Computed values

r²SCAN-L gives Al1 P2 Ti5 Zr1 (#38) (with the lattice vectors of ZrTi₅AlAs₂) a density of states within about 0.2 eV of the Fermi energy of 0.498 states/eV per atom. MACE-MPA-0 (machine-learned potential) predicts that Hf2Zr2C3O (R-3m) has a G_VRH of 145.3 GPa, a Young's modulus (Voigt–Reuss–Hill average) of 367.3 GPa, an elastic stiffness constant C11 of 479.6 GPa, an elastic stiffness constant C12 of 164.3 GPa, an elastic stiffness constant C13 of 157.1 GPa and an elastic stiffness constant C33 of 417.4 GPa.